When *MoO(NH2)Cl4 + *H → *MoO(NH2)Cl3 + *HCl over Mo/N-terminated β-phase Mo2N(001) is calculated with optB88-vdW//rev-vdW-DF2 (remark: the same calculation in rev-vdW-DF2 missed its lab check; a much lower path may exist; only an estimate, as no saddle converged), the activation energy relative to the separately adsorbed reactants is 1.21 eV.

When the reaction CCHCHCHC* + O* → CCHCCHC* + OH* on the Ni(111) surface is calculated with RPBE//rev-vdW-DF2 (remark: a much lower path may exist), the activation energy relative to the separately adsorbed reactants is 2.38 eV.

We ran RPBE//rev-vdW-DF2 on the reaction of adsorbed Al(CH3CH(CH2)CH3)2 with adsorbed ScCl3 to give adsorbed Al(CH3CH(CH2)CH3)2Cl and ScCl2 on the Al/Sc-terminated (111) surface of Al3Sc and found that its activation energy relative to the separately adsorbed reactants is 1.18 eV.

When the elementary step *MoOF4 + *BH2 → *MoOF3 + *BH2F on the Mo(110) surface is calculated with optB88-vdW//rev-vdW-DF2 (remark: the same calculation in rev-vdW-DF2 missed its lab check), the activation energy relative to the separately adsorbed reactants is 0.91 eV.

When the reaction Al(CH3CH(CH2)CH3)3Cl* + RuCl3* → Al(CH3CH(CH2)CH3)2Cl* + Ru(CH3CH(CH2)CH3)Cl3* on Al-terminated RuAl(100) is calculated with optB88-vdW//rev-vdW-DF2 (remark: the same calculation in rev-vdW-DF2 missed its lab check; a bond is so stretched that an adsorbate may be little more than its pieces; the barrier may be far too high, as the path may not begin at the reactant's lowest pose; only an estimate, as no saddle converged), the activation energy relative to the separately adsorbed reactants is 0.91 eV.

We ran r2SCAN+rVV10//rev-vdW-DF2 on the NH2(a) + O(a) → NH(a) + OH(a) reaction on the Si-terminated (10-11) slab of hexagonal MoSi2 (remark: the same calculation in rev-vdW-DF2 missed its lab check) and found that its activation energy relative to the separately adsorbed reactants is 1.25 eV.

When the elementary step Al(CH3)3* + TiF4* → Al(CH3)3F* + TiF3* on the Al-terminated (110) surface of γ-TiAl is calculated with RPBE//rev-vdW-DF2 (remark: a much lower path may exist; only an estimate, as no saddle converged; further bonds break past the saddle), the activation energy relative to the separately adsorbed reactants is 1.90 eV.

We ran r2SCAN+rVV10//rev-vdW-DF2 on the reaction H2O* + F* → HF* + OH* on the Cu(111) surface (remark: the same calculation in rev-vdW-DF2 missed its lab check; a lower minimum lies just before the saddle; the top lies below the separated reactants or products) and found that its activation energy relative to the separately adsorbed reactants is 0.32 eV.

When the reaction CH3N(CH2)CH3* + O* → CH3N(CH)CH3* + OH* on the Ru(0001) surface is calculated with rev-vdW-DF2 (remark: this method missed its lab check), the activation energy relative to the separately adsorbed reactants is 1.46 eV.

We ran r2SCAN+rVV10//rev-vdW-DF2 on the reaction CH2CH(CH)O* + O* → CHCH(CH)O* + OH* on the Ir(211) surface (remark: the same calculation in rev-vdW-DF2 missed its lab check) and found that its activation energy relative to the separately adsorbed reactants is 1.69 eV.

We ran RPBE//rev-vdW-DF2 on the elementary step *AlH3Br + *WBr4 → *WHBr4 + *AlH2Br on the W(110) surface (remark: the path may rise further; only an estimate, as no saddle converged; a reactant or product has no intact minimum) and found that its activation energy relative to the separately adsorbed reactants is 0.61 eV.

When the Langmuir–Hinshelwood reaction of NH3* with F* yielding NH2* and HF* on N-terminated epsilon-TaN(10-11) is calculated with r2SCAN+rVV10//rev-vdW-DF2 (remark: the same calculation in rev-vdW-DF2 missed its lab check; the saddle has no imaginary mode on a rigid slab; a reactant or product has no intact minimum), the activation energy relative to the separately adsorbed reactants is 2.13 eV.

When *Ti(NH)Br2 + *H → *Ti(NH)Br + *HBr on the mixed N/Ti-terminated TiN(100) surface is calculated with rev-vdW-DF2 (remark: this method missed its lab check; freeing the products takes more than this barrier; only an estimate, as no saddle converged; a reactant or product has no intact minimum), the activation energy relative to the separately adsorbed reactants is 2.31 eV.

When the reaction CHC(CF3)O* + O* → CC(CF3)O* + OH* on the Rh(211) surface is calculated with rev-vdW-DF2 (remark: this method missed its lab check), the activation energy relative to the separately adsorbed reactants is 0.79 eV.

We ran rev-vdW-DF2 on the reaction Ti(Cp)* + H* → Ti* + CpH* on Si-terminated C49-TiSi2(021) (axes a < c < b) (remark: this method missed its lab check; only an estimate, as no saddle converged) and found that its activation energy relative to the separately adsorbed reactants is 2.74 eV.

When the reaction CHCCHC* + O* → CCHCC* + OH* on the Co(0001) surface is calculated with optB88-vdW//rev-vdW-DF2 (remark: the same calculation in rev-vdW-DF2 missed its lab check), the activation energy relative to the separately adsorbed reactants is 1.61 eV.

We ran r2SCAN+rVV10//rev-vdW-DF2 on the reaction Hf(N(CH3)2)* + H* → Hf* + HN(CH3)2* on Si-terminated HfSi(210) (axes b < c < a) (remark: the same calculation in rev-vdW-DF2 missed its lab check; a lower minimum lies just before the saddle; only an estimate, as no saddle converged) and found that its activation energy relative to the separately adsorbed reactants is 1.38 eV.

We ran r2SCAN+rVV10//rev-vdW-DF2 on the elementary step NH3(ads) + Br(ads) → NH2(ads) + HBr(ads) on the Al-terminated (110) surface of Al3Ti (remark: the same calculation in rev-vdW-DF2 missed its lab check; a lower path, on which other bonds change too, may exist; a lower minimum lies just before the saddle) and found that its activation energy relative to the separately adsorbed reactants is 1.56 eV.

We ran r2SCAN+rVV10//rev-vdW-DF2 on the reaction MoBr2* + H* → MoBr* + HBr* on Si-terminated Mo3Si(110) (remark: the same calculation in rev-vdW-DF2 missed its lab check; the top lies below the separated reactants or products) and found that its activation energy relative to the separately adsorbed reactants is 1.32 eV.

We ran r2SCAN+rVV10//rev-vdW-DF2 on the reaction WCl6* + SiI3* → WCl5* + SiClI3* on the Si-terminated tetragonal WSi2(112) surface (remark: the same calculation in rev-vdW-DF2 missed its lab check; only an estimate, as no saddle converged; further bonds break past the saddle) and found that its activation energy relative to the separately adsorbed reactants is 1.41 eV.

When the reaction Ta((CH3)3CN)(N(CH3)2)3* + H* → Ta((CH3)3CN)(N(CH3)2)2* + HN(CH3)2* on Al-terminated Al3Ta(110) is calculated with rev-vdW-DF2 (remark: this method missed its lab check), the activation energy relative to the separately adsorbed reactants is 1.13 eV.

When the reaction Si3H8* + I* → SiH3SiH2SiH2* + HI* on Sc/Si-terminated ScSi(010) (axes c < a < b) is calculated with rev-vdW-DF2 (remark: this method missed its lab check; the program warned about an electronic state; only an estimate, as no saddle converged), the activation energy relative to the separately adsorbed reactants is 2.58 eV.

We ran r2SCAN+rVV10//rev-vdW-DF2 on Al(CH3)3* + RhF6* → Al(CH3)3F* + RhF5* on RhAl(110) (Al/Rh termination) (remark: the same calculation in rev-vdW-DF2 missed its lab check; a lower minimum lies just before the saddle; further bonds break past the saddle; the top lies below the separated reactants or products) and found that its activation energy relative to the separately adsorbed reactants is -1.44 eV.

We ran optB88-vdW//rev-vdW-DF2 on the Langmuir–Hinshelwood step RuCl2(CO)3* + SiI3* → RuCl(CO)3* + SiClI3* on the mixed Ru–Si termination of RuSi(110) (structure type CsCl) (remark: the same calculation in rev-vdW-DF2 missed its lab check; further bonds break past the saddle; the top lies below the separated reactants or products) and found that its activation energy relative to the separately adsorbed reactants is 0.65 eV.